DFT results

A Zn atom (bonded to 4 O; 3.02 Å from the defect) at interstitial H (charge -1; as H on metal; nearest metals In at 1.9 Å, In at 2.1 Å, Ga at 2.2 Å, Zn at 3.0 Å and Zn at 3.1 Å) in amorphous indium gallium zinc oxide with an atomic ratio of In:Ga:Zn = 5:1:3 was studied in r2SCAN (remark: not checked against measurements; a learned potential made the glass; usually not the lowest form at this charge; without the cell's charged background, about 0.2 eV higher per unit of positive charge; with the core hole its sign may differ), where its Zn 1s binding energy shift in the initial-state approximation, relative to the Zn mean in the pristine film equals 0.01 eV and its ΔE_B(Zn 1s, initial state) with respect to the same site in the defect-free cell equals -0.23 eV.
A Zn atom (bonded to 4 O; 2.52 Å from the defect) at interstitial H (charge -1; as H on metal; nearest metals Ga at 1.6 Å, Zn at 2.5 Å, Zn at 2.8 Å, Ga at 3.1 Å and Ga at 3.2 Å) in InGaZnO4 quenched into the amorphous state at 270 K ps⁻¹ was studied in r2SCAN (remark: not checked against measurements; a learned potential made the glass; usually not the lowest form at this charge; without the cell's charged background, about 0.2 eV higher per unit of positive charge; with the core hole its sign may differ), where its Zn 1s binding energy shift in the initial-state approximation, relative to the Zn mean in the pristine film equals 0.02 eV and its ΔE_B(Zn 1s, initial state) with respect to the same site in the defect-free cell equals -0.01 eV.
Within r2SCAN, a Zn atom (bonded to 4 O; 3.92 Å from the defect) at an O vacancy holding one H (charge +1; as H on metal; the missing O was bonded to 2 In and 1 Zn; nearest metals In at 2.0 Å, Zn at 2.1 Å, In at 2.2 Å, In at 3.1 Å and Zn at 3.7 Å) in a-InZnO (In:Zn = 1:1) (remark: not checked against measurements; a learned potential made the glass; without the cell's charged background, about 0.2 eV higher per unit of positive charge; with the core hole its sign may differ) is found to have a Zn 1s binding energy shift in the initial-state approximation, relative to the Zn mean in the pristine film of 0.43 eV and a ΔE_B(Zn 1s, initial state) with respect to the same site in the defect-free cell of 0.05 eV.
A Zn atom (bonded to 4 O; 3.28 Å from the defect) at interstitial H (charge -1; as H on metal; nearest metals Ga at 1.6 Å, Zn at 2.0 Å, Zn at 2.1 Å, Zn at 3.2 Å and Zn at 3.3 Å) in amorphous indium gallium zinc oxide with an atomic ratio of In:Ga:Zn = 1:3:6 was studied in r2SCAN (remark: not checked against measurements; a learned potential made the glass; usually not the lowest form at this charge; without the cell's charged background, about 0.2 eV higher per unit of positive charge; with the core hole its sign may differ), where its Zn 1s binding energy shift in the initial-state approximation, relative to the Zn mean in the pristine film equals -0.57 eV and its ΔE_B(Zn 1s, initial state) with respect to the same site in the defect-free cell equals -0.26 eV.
A Zn atom (bonded to 4 O; 3.31 Å from the defect) at an O vacancy holding one H (charge -1; as H on metal; the missing O was bonded to 1 In, 1 Ga and 2 Zn; nearest metals In at 1.7 Å, In at 2.1 Å, Zn at 2.2 Å, Ga at 2.7 Å and Zn at 3.2 Å) in amorphous In-Ga-Zn oxide (In:Ga:Zn = 1:1:2) was studied in r2SCAN (remark: not checked against measurements; a learned potential made the glass; metals trap two of the electrons, and in HSE06 such forms are almost never as stable as charge +1; includes a lasting rearrangement of the glass; without the cell's charged background, about 0.2 eV higher per unit of positive charge; with the core hole its sign may differ), where its Zn 1s binding energy shift in the initial-state approximation, relative to the Zn mean in the pristine film equals -0.33 eV and its ΔE_B(Zn 1s, initial state) with respect to the same site in the defect-free cell equals 0.01 eV.
Within r2SCAN, a Zn atom (bonded to 4 O; to 5 O without the defect; 3.81 Å from the defect) at interstitial H (charge -1; as a hydroxyl; nearest metals Zn at 2.5 Å, Zn at 2.6 Å, In at 2.7 Å, In at 2.8 Å and Zn at 2.9 Å) in amorphous indium gallium zinc oxide with an atomic ratio of In:Ga:Zn = 1:1:4 (remark: not checked against measurements; a learned potential made the glass; it may ionize in a larger cell; metals trap two of the electrons, and in HSE06 such forms are almost never as stable as charge +1; without the cell's charged background, about 0.2 eV higher per unit of positive charge; with the core hole its sign may differ) is found to have a Zn 1s binding energy shift in the initial-state approximation, relative to the Zn mean in the pristine film of 0.15 eV and a ΔE_B(Zn 1s, initial state) with respect to the same site in the defect-free cell of -0.01 eV.
A Zn atom (bonded to 4 O; 3.77 Å from the defect) at an O vacancy (charge 0; the missing O was bonded to 2 In and 2 Zn; nearest metals Zn at 1.7 Å, In at 1.8 Å, In at 2.0 Å, Zn at 2.4 Å and Zn at 3.1 Å) in amorphous indium gallium zinc oxide with an atomic ratio of In:Ga:Zn = 5:1:6 was studied in r2SCAN (remark: not checked against measurements; a learned potential made the glass; with the core hole its sign may differ), where its Zn 1s binding energy shift in the initial-state approximation, relative to the Zn mean in the pristine film equals -0.66 eV and its ΔE_B(Zn 1s, initial state) with respect to the same site in the defect-free cell equals 0.02 eV.
Within r2SCAN, a Zn atom (bonded to 5 O; to 4 O without the defect; 3.62 Å from the defect) at an O vacancy holding two H (charge 0; as two H on metals; the missing O was bonded to 1 In, 2 Ga and 1 Zn; nearest metals Ga at 1.8 Å, Ga at 2.1 Å, In at 2.1 Å, Zn at 2.6 Å and Zn at 3.6 Å) in amorphous indium gallium zinc oxide with an atomic ratio of In:Ga:Zn = 1:2:1 (remark: not checked against measurements; a learned potential made the glass; with the core hole its sign may differ) is found to have a Zn 1s binding energy shift in the initial-state approximation, relative to the Zn mean in the pristine film of -0.29 eV and a ΔE_B(Zn 1s, initial state) with respect to the same site in the defect-free cell of -0.22 eV.